With r²SCAN+rVV10, we obtain for silver tantalum bromide (Ag2TaBr8) [P2/m] a reflectance at 450 nm of 19 %, a reflectance at 550 nm of 23 %, a reflectance at 633 nm of 23 % and a reflectance at 650 nm of 23 %.